Task: estimate the r2SCAN0 result for Ba2YTaO6 (I4/m).
Answer: static ε_r 31.8
When Ba2YTaO6 (Fm-3m) is measured, the static permittivity is 37.3 (ceramic, microwave frequency).

Task: estimate the r2SCAN+D4 result for CeMo2O8 (P-3m1, #164).
Answer: net spin moment 0.00 μ_B/atom

Q: What does DFT (r2SCAN) give for Hf2CSb (P63/mmc, #194)?
A: The density is 11.77 g/cm^3, the E_hull (compound itself excluded from the hull) is 23 meV atom⁻¹, the E_coh is 6.59 eV per atom and the D(E_F) is 0.43 per eV per atom.

Task: estimate the hybrid DFT (HSE06) result for Ag2ZrTeO6 (R-3).
Answer: calculated minimum direct band gap 3.58 eV

Task: estimate the r2SCAN+rVV10 result for the BiPtSe(210) surface (P213, #198).
Answer: vacuum work function 4.51 eV

Task: estimate the hybrid DFT (HSE06) result for Ag2InGaO4 (P2/m, #10).
Answer: net spin moment 0.00 μ_B/atom

Task: estimate the DFT (r2SCAN) result for Mn3Al5 (I4/mmm, #139).
Answer: ratio of the second-largest to the largest principal plasma energy 1, total solar absorptance of a smooth, flat surface 42 %, visible light transmittance of a film 10 nm thick 18 %, −Re(ε)/Im(ε) at a wavelength of 300 nm 0.21, reflectivity R(λ = 300 nm) 53 % and reflectance difference between polarizations at 300 nm 5 points

Q: What does r2SCAN+rVV10 give for Al2(CN2)3 (R-3c, #167)?
A: The density is 2.50 g/cm^3, the E_hull (compound itself excluded from the hull) is 59 meV atom⁻¹ and the E_coh is 5.97 eV per atom.